Simulation summary

crystal; method; length of the newly formed Si–I bond in the second product [Å]; Mayer bond order of the new Si-I bond in the second product; Hirshfeld charge at the Si center of the second product [e]
gas-phase silyl group transfer between MoO2I2 and Si2Cl6 producing MoO2(SiCl3)I and SiCl3I; ωB97X-D3(BJ); 2.39; 1.24; 0.29